| Crystal | Symmetry | Case | Method | Remark | Result |
|---|---|---|---|---|---|
| aqueous conversion of [HfF3(OH)(H2O)2] (octahedral, singlet) to [HfF3(OH)(H2O)4] (dodecahedral, singlet) | - | stoichiometry completed with H₂O(l) | ωB97M-V/SMD//B3LYP-D4 with 12 explicit outer waters and a learned potential's vibrations | not checked against measurements; unsure by about 10 kJ/mol | standard Gibbs energy difference (products − reactants) at 25 °C 17.0 kJ mol⁻¹ |
| amorphous SiO2 surface with 4.1 OH nm⁻² | - | etch step (*O)2Si(OH)2 + HCl(g) → (*O)SiCl(OH)2 + *OH (HCl breaking the Si-O back bond), 1.45 nm² cell, Si site starting with 1.60, 1.63, 1.64 and 1.64 Å bonds to O | transition-state theory on ωB97M-V//r2SCAN+rVV10 with a CCSD(T) cluster correction | r2SCAN+rVV10 missed its lab check on barriers; one patch of a glass that a learned potential made; one site of one small amorphous model; the surface is metastable, as it has a lower form | log10 of the rate per vacant site in s⁻¹ for barrier crossing from the gas phase, 1 Torr and 25 °C -21.1; log10 of the rate per vacant site in s⁻¹ for barrier crossing from the gas phase, 1 Torr and 250 °C -11.0; log10 of the rate per vacant site in s⁻¹ for barrier crossing from the gas phase, 1 Torr and 600 °C -5.6; log10(k/s⁻¹) from the adsorbed state at 25 °C -16.2; log10(k/s⁻¹) from the adsorbed state at 250 °C -4.3; log10(k/s⁻¹) from the adsorbed state at 600 °C 2.0 |
| polar orthorhombic (Pca21) ZrO2 with Sc on 3.12% of the cation sites and F on 1.56% of the anion sites | - | cell and ions relaxed to zero stress, single Zr31ScO63F SQS cell | r2SCAN+rVV10 | - | unit-cell volume per cation site 33.88 Å3; mean polar off-site displacement of the anion sublattice from fluorite 0.288 angstrom |
| Al(CH3)3 adsorbed on the Al/Ir termination of IrAl(110) | - | - | rev-vdW-DF2 | a bond is so stretched that an adsorbate may be little more than its pieces; some starts fell apart, so it may be short-lived | zero-point energy change on adsorption (ΔZPE) 0.05 eV; sum of net atomic Bader charges over the adsorbate 0.43 e; work function shift on adsorption at 1 adsorbate per 1.02 nm² -0.19 eV; highest harmonic vibrational frequency of the adsorbate 3008 cm⁻¹ |
| β-Si3N4(0001) with 6.0 NH2/nm² and 6.0 NH/nm² | - | band of the symmetric N-H stretch of weakly hydrogen-bonded NH2 bonded to Hf and Si (one mode per cell) at the reacting site after the step N-H* + Hf(OMe)4 → N-Hf(OMe)3* + MeOH, 1.5 nm² surface cell | r2SCAN+rVV10 | such values missed their lab check in r2SCAN+rVV10; the product may have lower forms; rough for a hydrogen-bonded group | Morse estimate of the anharmonic vibrational wave number 3322 cm⁻¹ |
| amorphous In-Ga-Zn-O (In:Ga:Zn = 1:1:2) | - | O atom (bonded to 2 In and 2 Zn at 1.92 to 2.18 Å), quenched sample no. 5, free of defects | r2SCAN with semicore states | such values missed their lab check; a learned potential made the glass | NQCC C_Q for ¹⁷O -2.34 MHz |
| bare Cu(111) | - | Cl atom (bonded to Hf, and to Cu of the surface) of intact adsorbed HfCp2Cl2, coverage 1.14 per nm² | RPBE ΔSCF on r2SCAN+rVV10 geometries | not checked against measurements | core-level Cl 2p3/2 binding-energy shift (relative to Cl bonded to Hf in gaseous HfCp2Cl2, after adding the adsorbate-free surface's work function) -0.61 eV |
| isolated neutral Li–B atom pair | - | different orbitals for different spins, lowest state found | scalar-relativistic r2SCAN | - | net number of unpaired spins at a separation of 1.2 Å 2; net number of unpaired spins at a separation of 1.3 Å 2; net number of unpaired spins at a separation of 1.4 Å 2; net number of unpaired spins at a separation of 1.5 Å 2; net number of unpaired spins at a separation of 1.6 Å 2; net number of unpaired spins at a separation of 1.8 Å 2 |
| monoclinic hafnium(IV) oxide | P2_1/c, monoclinic | Ta_i defect, charge 0, spin 1/2, about C1 symmetry, nucleus: O with 4 Hf at 2.11 to 2.26 Å, 3.29 Å from the atom with the most spin | r2SCAN on HSE06 geometries | in a test radical the isotropic part was over 25% off the all-electron value | ¹⁷O hyperfine coupling (A_xx + A_yy + A_zz)/3 -19.9 MHz; ¹⁷O anisotropic HFCC A_aniso (A∥ = A_iso + 2A_aniso) -3.81 MHz |
| Mo(CO)⁺ + NH3 + 2e⁻ channel in electron ionization of gas-phase Mo(CO)(NH3) | - | - | CCSD(T)//ωB97X-D3(BJ) | not checked against measurements | minimum energy thermochemically required for the reaction at 0 K 7.47 eV |
| clean monoclinic ZrO2(-111) surface | - | reaction Zr* + WCl6(g) → [1 W in Zr's place, with 2 Cl adsorbed]* + ZrCl4(g) at a top Zr atom (originally bonded to 6 O), 1.33 nm² supercell | HSE06-D3(BJ)//r2SCAN+rVV10 | not checked against measurements | calculated reaction energy of the conversion reaction -2.31 eV |
| perovskite BaZrO3 | - | (001) film at -3% biaxial strain, space group I4/mcm, pseudocubic axes a ≤ b | PBEsol | the same calculation in PBEsol on the r2SCAN+rVV10 structure missed its lab check | optical dielectric constant along the a axis 4.96; high-frequency relative permittivity ε_∞ in the b direction 4.96; optical permittivity ε_∞ along c 5.01 |
| amorphous In-Ga-Zn-O (In:Ga:Zn = 3:1:1) | - | In atom (bonded to 5 O and 1 H; to 6 O without the defect; 1.92 Å from the defect) at an O vacancy holding two H (charge 0; as two H on metals; the missing O was bonded to 3 In and 1 Ga; nearest metals Ga at 1.8 Å, In at 2.3 Å, In at 2.7 Å, In at 2.7 Å and In at 3.4 Å) | HSE06 on r2SCAN geometries | such values missed their lab check, which had only other elements; a learned potential made the glass | ¹¹⁵In NMR quadrupolar coupling parameter C_Q 179 MHz |
| clean NiAl(110) | - | reaction HfCl4 → HfCl3* + Cl*, at a gas pressure of 10 Pa, in a 0.92 nm² simulation cell | transition-state theory on rev-vdW-DF2//r2SCAN+rVV10 | this method missed its lab check on sticking probabilities | Arrhenius parameter E_a for the rate constant from the adsorbed state at 250 °C 0.44 eV; log10(k/s⁻¹) from the adsorbed state at 250 °C 8.6; log k_b (base 10, backward reaction, s⁻¹) at 250 °C 11.8; log10 of forward reaction events per site per second at 250 °C, disregarding the reverse reaction 4.1 |
| jacutingaite (HgPt2Se3) | - | geometry optimized at the r²SCAN level | r2SCAN + spin-orbit coupling + Boltzmann transport with a constant mean free path | the same calculation in r2SCAN missed its lab check | ordinary Hall effect (OHE) coefficient in a weak a-axis magnetic field at 295 K (negative for electrons) -19.1 ×10⁻¹⁰ m³/C; ordinary Hall resistivity per unit field ρ_H/B at 295 K for weak B along c (negative for electron-like conduction) -40.2 ×10⁻¹⁰ m³/C; orientation-averaged normal Hall coefficient at 295 K (low field, negative for n-type conduction) -26.1 ×10⁻¹⁰ m³/C |
| amorphous InGaZnO4 (a-InGaZnO4) | - | Zn atom (neighbours O at 1.86, 1.88 and 1.91 Å; nearest metal Zn at 2.74 Å; 2.52 Å from the defect) at an O vacancy (charge +2; the missing O was bonded to 1 In, 1 Ga and 2 Zn; nearest metals Zn at 1.9 Å, Ga at 2.1 Å, Zn at 2.5 Å, In at 3.0 Å and Ga at 3.1 Å) | LAK on r2SCAN geometries | such values missed their lab check; a learned potential made the glass | ⁶⁷Zn C_Q 56.4 MHz; electric-field-gradient (EFG) asymmetry η 0.28 |
| germanium | - | H_Ge defect, charge state -3, off-site H (interstitial–vacancy-like), free-carrier scattering neglected, defect concentration 1×10²⁰ cm⁻³ | HSE06 (partly with r2SCAN force constants) + T-matrix and Boltzmann transport | the same calculation in r2SCAN missed its lab check on dopants that give free carriers; rough, as its electronic state depends on the k-points; rough, as an atom is too loosely held to be harmonic | lattice thermal conductivity at 300 K with defect scattering from the mass difference only 55.2 W m⁻¹ K⁻¹; lattice thermal conductivity at 300 K with defect scattering from force-constant changes only 23.4 W m⁻¹ K⁻¹ |
| gas-phase dissociative electron attachment e⁻ + C5Me5H → C9H13 (SMILES CC1=C(C)C(C)=C(C)[CH]1) + CH3⁻ | - | parent molecule: pentamethylcyclopentadiene | ωB97M-V//ωB97X-D3(BJ) | not checked against measurements | minimum energy thermochemically required for the reaction at 0 K 2.82 eV |
| O vacancy with added 2 F near the interface of amorphous HfO2 on monolayer WSe2 | - | 2.0 Å from interface 1 on the amorphous HfO2 side | HSE06+D3(BJ) | one site in one model; the defect moves or rebonds away from this site; includes a wider rearrangement of the stack; a lower structure may be missing; not checked against measurements | binding energy (positive if bound) relative to 2 separate atoms of interstitial F 5.5 Å into the amorphous HfO2 (Fermi level at the VBM of monolayer WSe2) 3.74 eV; binding energy (positive if bound) relative to 2 separate atoms of interstitial F 5.5 Å into the amorphous HfO2 (Fermi level at mid-gap of monolayer WSe2) 3.74 eV; binding energy (positive if bound) relative to 2 separate atoms of interstitial F 5.5 Å into the amorphous HfO2 (Fermi level at the CBM of monolayer WSe2) 3.74 eV |
| the gas-phase dissociative ionization e⁻ + Nb(OEt)4 → Nb(OEt)3 + OEt⁺ (rearranged) + 2 e⁻ | - | - | PBE0-D3(BJ)//ωB97X-D3(BJ) | not checked against measurements | minimum energy thermochemically required for the reaction at 0 K 10.25 eV |
| [SnCl4]²⁻ in aqueous solution | - | distorted seesaw, singlet | ωB97M-V/SMD//B3LYP-D4 with no outer waters | - | orbital energy of the HOMO -7.841 eV; LUMO level (possibly a diffuse orbital) 0.774 eV; implicit solvation energy -684.0 kJ mol⁻¹; dipole moment about the center of mass 3.88 D |
| CH3CHCH_ads → CH3CCH_ads + H_ads on aluminum-terminated RuAl(100) | - | - | harmonic transition-state theory on r2SCAN+rVV10//rev-vdW-DF2 | the same calculation in rev-vdW-DF2 missed its lab check on barriers; the program warned about an electronic state | log10 k_b (s⁻¹ per site, unit coverages) at 300 °C 8.1 |
| electron-impact ion-pair formation from gas-phase AlHI2 giving AlHI⁺ and I⁻ | - | - | r2SCAN-D4//ωB97X-D3(BJ) | not checked against measurements | minimum energy thermochemically required for the reaction at 0 K 7.66 eV |
| the reaction HCN* → CN* + H* on Co/Si-terminated CoSi2(110) | - | - | r2SCAN+rVV10//rev-vdW-DF2 | not checked against measurements | ΔE of reaction with adsorbates at infinite separation 0.22 eV |